First-principles data

* Sc3Pt2Ga3 [P-62m], (10-10) face, thickness t = 6.1 Å: r2SCAN meta-GGA work function 3.50 eV
* TiMo2 [P-3m1], (10-11) face, thickness t = 8.9 Å: r2SCAN meta-GGA work function 3.86 eV
* Hf2TiSe2Te4, isolated sheet: HSE06 hybrid DFT work function 4.96 eV
* Ra2YMoO6 [Fm-3m], (110) face, thickness t = 8.9 Å: r2SCAN meta-GGA work function 2.80 eV
* A15 iron [Pm-3n], (001) face, thickness t = 11.6 Å: r2SCAN meta-GGA work function 3.76 eV [expt.: Fe (Im-3m): work function 4.4 eV ((001) face, approximate value)]
* YZnNiGe2 [I-4m2], (100) face, thickness t = 6.0 Å: r2SCAN meta-GGA work function 4.12 eV
* Fe2Pd8Ag [C2/m], (100) face, thickness t = 13.2 Å: r2SCAN meta-GGA work function 4.47 eV
* MgScS2 [R-3m], (11-20) face, thickness t = 9.0 Å: HSE06 hybrid DFT work function 2.91 eV
* V2HfMoO8 [Cmm2], (100) face, thickness t = 9.8 Å: DFT-LDA work function 5.18 eV
* Sr2In2Al [C2/m], (100) surface, 10.4 Å film: DFT (PBEsol) work function 3.14 eV
* Ni6Zn2Ge, film, in (10-10) orientation,, film thickness ~12 Å, plane indexed on the ordered lattice: AM05 work function 4.59 eV
* SrAuBi [P-6m2], (11-20) face, thickness t = 14.3 Å: r2SCAN meta-GGA work function 3.42 eV
* Sc2SiTe [R-3m], (10-10) face, thickness t = 3.4 Å: r2SCAN meta-GGA work function 4.25 eV
* Zr3NbPd2 [P4/mmm], (110) face, thickness t = 9.5 Å: HSE06 hybrid DFT work function 3.89 eV
* Ru2Co2NiAl5, film, in (11-20) orientation,, film thickness ~8 Å, plane indexed on the ordered lattice, Si replacing the outermost Al atoms: DFT (PBEsol) work function 5.11 eV
* HfNb2Ga2 [P4/mbm], (100) face, thickness t = 17.5 Å: DFT (PBEsol) work function 4.04 eV